First-principles data

WRu3Al2 in P4/mmm, -2% biaxial strain in the (100) plane
functional: PET-OMat-S (machine-learned potential)
direction-averaged in-plane stress σ_ip (positive for tension): -6.555 GPa